According to DFT-PBEsol, Pr₂Fe₂O₃Se₂ in I4/mmm, #139 (-1.5% biaxial strain in the (001) plane) has an out-of-plane strain ε_⊥ for the (001) orientation of 1.317 %.